Simulation summary

Formula & Case & Method & Remark & Result \\
\hline
thermal ALD of Ru on Ru(0001) from Ru(CH2CHCH2)2(cod), then CH3CH2I, then H2 & doses: 10 Pa for 2 s then 100 Pa for 10 s then 100 Pa for 10 s, with 5 s purges, cod: 1,5-cyclooctadiene & a mean-field microkinetic model on optB88-vdW//rev-vdW-DF2 (worse than guessing on published processes) & this model missed its lab check; the model has no sink for the precursor's carbon, so any that stays limits growth; no growth of Ru, with solid C favoured; that may be false, as this functional puts deposition too far uphill & net Ru growth per cycle (100 °C) 0.00 atoms/nm²; net Ru growth per cycle (200 °C) 0.00 atoms/nm²; net Ru growth per cycle (300 °C) 0.00 atoms/nm² \\
thermal ALD of RuSi on Ru/Si-terminated CsCl-type RuSi(110) from Ru(Me-amd)2(CO)2, then SiHCl3, then H2 & doses: 10 Pa for 2 s then 100 Pa for 10 s then 100 Pa for 10 s, with 5 s purges, Me-amd: N,N'-dimethylacetamidinate & a mean-field microkinetic model on optB88-vdW//rev-vdW-DF2 (worse than guessing on published processes) & this model missed its lab check; growth from the precursor alone may be false; the model has no sink for the precursor's carbon, so any that stays limits growth; some by-products' volatility is assumed; saturation is unsure, as dense layers rebuild the surface; self-limited growth, with solid Si3N4 favoured; the amount may depend on the film's assumed reach & net Ru growth per cycle (300 °C) 0.99 atoms/nm²; net Si growth per cycle (300 °C) 1.1 atoms/nm² \\